Calculated properties

According to PBEsol, Cu3Ge [P-6m2, no. 187] (biaxially strained by -1.5% in the (0001) plane) has a D(E) averaged from about 0.2 eV below to about 0.2 eV above E_F of 0.286 states/eV per atom, an avg. Fermi velocity v_F of 10.13 10⁵ m/s and an average in-plane stress (σ_xx + σ_yy)/2 (tensile > 0) of -3.678 GPa.
At the WC level, cubic SrRuO3 shows a D(E) averaged from about 0.2 eV below to about 0.2 eV above E_F of 0.585 states/eV per atom, a spin polarization ratio near the Fermi energy of 7.81 % and a maximum local spin moment of 0.849 μB. In the lab, SrRuO3 (perovskite, Pnma) shows an ordered moment of 1.4 μB (for Ru, neutron diffraction).
According to rev-vdW-DF2, CdSiSb2 [R3m] (on the lattice of PbSiSb2) has a D(E) averaged from about 0.2 eV below to about 0.2 eV above E_F of 0.813 states/eV per atom and an avg. Fermi velocity v_F of 3.863 10⁵ m/s.
According to LDA, La3Mg [Pm-3m, no. 221] (remark: doubtful) has a D(E) averaged from about 0.2 eV below to about 0.2 eV above E_F of 1.160 states/eV per atom.